| compound | system | theory | remark | minimum in-plane principal strain applied to the electrode to match the film (positive for tension) [%] | higher principal epitaxial strain of the electrode on the film (tensile positive) [%] |
|---|---|---|---|---|---|
| TiN/o-Hf₀.₅Zr₀.₅O₂/TiN stack in short circuit ((001)-oriented Pca2_1 film, N-terminated (111) electrodes) | 4 cation monolayers, chemically ordered, rocksalt TiN epitaxially strained to the ferroelectric, atomically sharp interfaces, monodomain, P referenced to the Fm-3m fluorite phase | r2SCAN+rVV10 | not checked against measurements | 1.2 | 1.4 |
| metal–ferroelectric–metal stack (P4mm PbZr₀.₅Ti₀.₅O₃ (001) film, IrAl (001) electrodes with Ir termination, short-circuited) | 16 cation planes thick, ending in (Zr,Ti)O2 below and PbO above, ordered alloy, CsCl-type IrAl strained to fit the film, abrupt single-domain model | r2SCAN+rVV10 | not checked against measurements | -5.7 | -5.7 |
| wurtzite Al₀.₈₆B₀.₁₄N(0001) sandwiched between short-circuited N-terminated MoN(0001) electrodes | t = 8 cation layers, ordered zigzag chains of minority cations, MoN (NiAs type) strained to film, monodomain, abrupt interfaces | r2SCAN+rVV10 | not checked against measurements | -6.4 | -6.1 |
| a shorted capacitor of wurtzite Zn0.67Mg0.33O (0001) between Rh-ended RhAl(001) electrodes | 8 cation planes thick, ordered alloy with zigzag chains of the rarer cation, CsCl-type RhAl strained to fit the film, abrupt single-domain model | r2SCAN+rVV10 | not checked against measurements | -5.8 | -2.0 |
| zero-bias MIM junction of FE ZrO₂(111) (Pca2_1) with Co(0001) on both sides | 6 cation layers thick, hcp Co strained to match the film, abrupt interfaces, single domain, polarization relative to cubic fluorite | r2SCAN+rVV10 | not checked against measurements | -3.1 | -0.5 |